Computed values

Within PBE, ordered Ga0.5Al0.5Sb (C2/m) (-1% biaxial strain parallel to (001)) is found to have a mean in-plane stress, positive in tension of -1.172 GPa.